First-principles data

| Crystal | Space group | Method | Result |
|---|---|---|---|
| Zn3Co2Hf3 | P-62m, No. 189 | DFT-r2SCAN | average volume per atom 16.1 Å^3/atom |
| SnTlKTe2 | C2/m, No. 12 | r2SCAN+rVV10 | average volume per atom 37.5 Å^3/atom |
| HgSrTl2Br6 | R3, No. 146 | DFT-r2SCAN | r2SCAN band gap without spin-orbit coupling 2.64 eV |
| C4H14Na2O9S4 | Pc, No. 7 | r2SCAN+rVV10 | heat of formation -0.88 eV/atom |
| Zn4RbSbO7 | P63mc, No. 186 | DFT-r2SCAN | calculated direct gap E_g,dir with spin-orbit coupling included 1.65 eV |
| Al2NiTa3N | Fd-3m, No. 227 | DFT-r2SCAN | heat of formation -0.79 eV/atom |
| InZnAsSe | R3m, No. 160 | r2SCAN+rVV10 | in-plane (ab) electron effective mass 0.071 m0; c-axis electron effective mass 0.089 m0 |
| Y2Pd4GeSi3 | P-4m2 | DFT-r2SCAN | mean Y Bader volume 15.4 Å³; mean Pd Bader volume 20.2 Å³; mean Ge Bader volume 16.4 Å³; mean Si Bader volume 15.3 Å³ |
| AlNd2O3N | I4mm, No. 107 | DFT-r2SCAN | magnitude of e²qQ/h at the N site 0.678 MHz; max. NQR freq. (N) 0.509 MHz |
| C8H6N4 | P-1, No. 2 | r2SCAN+rVV10 | C 2p orbital occupancy per atom 2.8; carbon 2p band centre (filled states only, valence band top at zero) -4.83 eV; H 1s orbital occupancy per atom 0.7; hydrogen 1s band centre (filled states only, valence band top at zero) -5.60 eV; N 2p orbital occupancy per atom 3.2; nitrogen 2p band centre (filled states only, valence band top at zero) -3.96 eV |
| Na4PuO4(OH)3·2H2O | P-1, No. 2 | DFT-HSE06 | calculated minimum direct band gap 3.70 eV |
| W2CdLi2O8 | P-1, No. 2 | DFT-r2SCAN | Li-site V_zz 0.05 ×10²¹ V/m²; EFG asymmetry parameter η at the Li site 0.45; magnitude of e²qQ/h at the Li site 0.048 MHz; max. NQR freq. (Li) 0.025 MHz; Cd-site V_zz 4.31 ×10²¹ V/m²; EFG asymmetry parameter η at the Cd site 0.45 |